DFT results

With PBEsol, we obtain for WSnCu6Se8 (No. 216) an atomic volume of 22 Å^3/atom.